{"compound": "cubic Ti2TaCd", "space_group": "#225", "method": "MACE-MPA-0 (machine-learned potential)", "shear modulus (Hill average) [GPa]": 40.35, "Young's modulus (Hill average) [GPa]": 108.7, "elastic constant C11 [GPa]": 146.5, "elastic constant C12 [GPa]": 104.2, "elastic constant C44 [GPa]": 62.08, "Poisson's ratio (Hill average)": 0.347}
{"compound": "CaNiBN", "space_group": "P4/nmm", "method": "PET-OMAD-S (machine-learned potential)", "shear modulus (Hill average) [GPa]": 81.87, "Young's modulus (Hill average) [GPa]": 204.9, "elastic constant C11 [GPa]": 241.3, "elastic constant C12 [GPa]": 96.76, "elastic constant C13 [GPa]": 76.01, "elastic constant C33 [GPa]": 255.1}